Computed values

Rh4Ir (I4/m) by r²SCAN (remark: metallic, and in good metals electrons carry most of the heat) => K/μ 1.70, P-wave velocity VP 6.10 km/s, transverse acoustic velocity 3.50 km/s, average sound velocity 3.89 km/s, Debye characteristic temperature 482 K, κL,min 1.3 W/(m K)